SrF2(111), reaction Sr* + 2 F* + Hacnac(g) → Sr vacancy + SrF(acnac)(g) + HF(g) (acnac = 4-iminopent-2-en-2-olate) at a top Sr atom (originally bonded to 7 F), 1.29 nm² cell by ωB97M-V//r²SCAN+rVV10 (remark: r2SCAN+rVV10 missed its lab check on which materials etch) -> ΔE<sub>rxn</sub> per atom removed (overall reaction) 6.76 eV
ZrO<sub>2</sub> in the monoclinic P21/c phase with cation-site fractions of 3.12% La and 3.12% Y and a compensating O-site vacancy fraction of 1.56%, σ = 0, single SQS configuration, Zr<sub>30</sub>LaYO<sub>63</sub> by r2SCAN meta-GGA (remark: not checked against measurements) -> energy difference from the polar Pca2_1 phase, E − E(Pca2_1) -32.7 meV per formula unit
solution-phase oxidation by HO<sub>2</sub>⁻ of the Si–Ge linkage in SiH<sub>3</sub>–GeH<sub>3</sub> (a cluster mimicking SiGe, with water as solvent), reactants plus 3 explicit H2O, etchant conc. 1 M, multistep oxidative route by DLPNO-CCSD(T)/CBS//B3LYP-D4 plus ωB97M-V/SMD solvation (remark: this method missed its lab check) -> Gibbs energy change ΔG for forming the prereaction complex from the separated reactants at 25 °C 18.2 kJ mol⁻¹, G<sub>rel</sub> of the 1st TS (forming Si–O bond, 25 °C, zero at separated reactants) 38.3 kJ mol⁻¹, ΔG(separated reactants → intermediate adduct) at 25 °C 15.5 kJ mol⁻¹, Gibbs free energy of TS2 (Ge–O bond formation, Si–Ge and O–O bond cleavage) relative to the separated reactants at 25 °C 38.1 kJ mol⁻¹, relative free energy of the product complex (PC) at 25 °C, with the sum of the isolated reactants set to zero -429.8 kJ mol⁻¹
H<sub>2</sub>S on Si(100)-(2×1) with each dimer atom capped by a single Br, molecular adsorption, coverage 0.85 nm⁻² by r²SCAN+rVV10 -> Q<sub>Bader</sub>(adsorbate), net 0.01 e, vacuum-level change caused by the adsorbate 0.16 eV
appearance of Br⁺ from gaseous B<sub>2</sub>Br<sub>4</sub> under electron impact (co-products: BBr<sub>2</sub>BBr + 2 e⁻), parent molecule: diboron tetrabromide by ωB97M-V//ωB97X-D3(BJ) (remark: not checked against measurements) -> 0 K thermochemical threshold energy 15.53 eV
elementary step SiFCH<sub>3</sub>* → CH<sub>3</sub>* + SiF* on Si-terminated RhSi(011) in the MnP structure (b < a < c setting) by harmonic transition-state theory on r²SCAN+rVV10//rev-vdW-DF2 (remark: the same calculation in rev-vdW-DF2 missed its lab check on barriers) -> log₁₀ of the forward rate constant k<sub>f</sub> (s⁻¹) at 200 °C 3.2, log₁₀ of the forward rate constant k<sub>f</sub> (s⁻¹) at 300 °C 4.9, log₁₀ of the forward rate constant k<sub>f</sub> (s⁻¹) at 400 °C 6.1, 300 °C reverse rate constant per site at unit coverages, log10(k/s⁻¹) 5.8
Mg-doped rutile TiO<sub>2</sub> with 1 Mg replacing Ti and 1 O vacancy per 8 formula units, (101) layer lattice-matched by strain to RuO<sub>2</sub>, lowest in energy of the arrangements tried, space group P1, parent rutile cell axes, single domain under constant strain at 0 K by GGA-PBEsol (remark: the same calculation in r2SCAN+rVV10 missed its lab check; for one orientation of the dopants; the cell is polar, so this may be a frozen ferroelectric's response; r2SCAN+rVV10 missed a lab check of how strain shifts anatase's soft mode; undoped rutile TiO2 comes out much too soft) -> P<sub>ind</sub> normal to the film (E = 1 MV/cm, softer sense) 7.87 μC/cm2, capacitive energy density at 1 MV/cm (E ⊥ film plane, softer bias direction) 3.88 J/cm³
(101) surface of α-cristobalite SiO<sub>2</sub> with a single-silanol density of 4.9 nm⁻², Hf atom (bonded to 4 I, and to O of the surface) of intact adsorbed HfI4, θ = 0.61 nm⁻² by r²SCAN on r²SCAN+rVV10 geometries -> ground-state QTAIM charge of Hf 2.06 e, final-state partial charge on Hf from Bader analysis, including the charge of the core hole 1.83 e, ΔN<sub>Bader</sub> of the adsorbate (core-hole state minus ground state, overestimates charge transfer) 0.11